crystal	space group	method	nearest-neighbour I–O distance [Å]	nearest-neighbour Dy–O distance [Å]	nearest-neighbour Na–O distance [Å]
Na2DyIO6	P2_1/c	r2SCAN meta-GGA	1.87	2.22	2.38